Computed values

| compound | symmetry | system | method | remark | result |
|---|---|---|---|---|---|
| Ca$_2$AgAl$_7$ | P4mm, #99 | - | r2SCAN meta-GGA | - | density of electronic states g(E) within roughly 0.2 eV on either side of the Fermi level 0.213 states/eV per atom |
| RuOI$_2$ | Immm, #71 | - | HSE12s | - | density of electronic states g(E) within roughly 0.2 eV on either side of the Fermi level 0.390 states/eV per atom; average band velocity magnitude at E$_F$ 6.068 10⁵ m/s |
| Hf$_2$CN$_4$ | P$\bar{3}$m1, #164 | +1% uniaxial strain parallel to [0001] | DD-PBE0 | - | calculated minimum direct band gap 3.884 eV |
| HfMoN$_2$ | Pnnm, #58 | - | optB88-vdW | doubtful: it includes the strain energy of another functional's geometry | formation energy per atom -1.34 eV per atom |